First-principles data

With hybrid DFT (HSE06), we obtain for a Feᵢ center in α-aluminum oxide (charge -1, spin 1/2, about C1 symmetry, nucleus: Al with 6 O at 1.73 to 2.02 Å, 4.49 Å from the atom with the most spin) (remark: this charge is never the stable one; the isotropic part lacks core polarization) a smallest-magnitude principal value of the ²⁷Al hyperfine tensor of -18.3 MHz, a principal ²⁷Al hyperfine coupling of second-largest magnitude of -18.4 MHz and a ²⁷Al principal hyperfine constant Aii (largest in magnitude) of -20.1 MHz.

Calculations on the (V(Al) + O(N)) complex in aluminum nitride (AlN) (charge 0, spin 1, about Cs symmetry, nucleus: Al with 4 N at 1.87 to 1.89 Å, 1.87 Å from the atom with the most spin, mean of 2 alike, the higher in isotropic coupling's size of 2 such) with hybrid DFT (HSE06) (remark: the isotropic part lacks core polarization) yield a smallest-magnitude principal value of the ²⁷Al hyperfine tensor of -12.8 MHz, a principal ²⁷Al hyperfine coupling of second-largest magnitude of -14.5 MHz and a ²⁷Al principal hyperfine constant Aii (largest in magnitude) of -14.7 MHz.

With hybrid DFT (HSE06), we obtain for an Al(Zr) center in baddeleyite (zirconium dioxide) (charge 0, spin 1/2, about C1 symmetry, nucleus: Al with 6 O at 1.86 to 2.11 Å, part of the defect, 2.11 Å from the atom with the most spin) (remark: a lower, rearranged state exists; the isotropic part lacks core polarization) a smallest-magnitude principal value of the ²⁷Al hyperfine tensor of -13.5 MHz, a principal ²⁷Al hyperfine coupling of second-largest magnitude of -16.1 MHz and a ²⁷Al principal hyperfine constant Aii (largest in magnitude) of -16.1 MHz.

With hybrid DFT (HSE06), we obtain for the (Feᵢ + Al(Si)) complex in silicon (Si) (charge 0, spin 3/2, about Cs symmetry, nucleus: Al with 4 Si at 2.38 to 2.49 Å and 1 Fe at 2.46 Å, part of the defect, 2.46 Å from the atom with the most spin) (remark: the isotropic part lacks core polarization) a smallest-magnitude principal value of the ²⁷Al hyperfine tensor of -2.99 MHz, a principal ²⁷Al hyperfine coupling of second-largest magnitude of -3.09 MHz and a ²⁷Al principal hyperfine constant Aii (largest in magnitude) of -5.03 MHz.

Calculations on an Al(La) center in hexagonal lanthana (P3̄m1) (charge +1, spin 1/2, about Cs symmetry, nucleus: Al with 4 O at 1.80 to 1.81 Å, part of the defect, 3.39 Å from the atom with the most spin) with hybrid DFT (HSE06) (remark: the isotropic part lacks core polarization) yield a smallest-magnitude principal value of the ²⁷Al hyperfine tensor of -0.68 MHz, a principal ²⁷Al hyperfine coupling of second-largest magnitude of -2.05 MHz and a ²⁷Al principal hyperfine constant Aii (largest in magnitude) of -2.27 MHz.

Calculations on an Al(Hf) center in o-hafnia (Pca2₁) (charge 0, spin 1/2, about C1 symmetry, nucleus: Al with 6 O at 1.91 to 2.01 Å, part of the defect, 1.97 Å from the atom with the most spin) with hybrid DFT (HSE06) (remark: a lower, rearranged state exists; the electron may be partly the host's own; the isotropic part lacks core polarization) yield a smallest-magnitude principal value of the ²⁷Al hyperfine tensor of -22.8 MHz, a principal ²⁷Al hyperfine coupling of second-largest magnitude of -25.5 MHz and a ²⁷Al principal hyperfine constant Aii (largest in magnitude) of -25.8 MHz.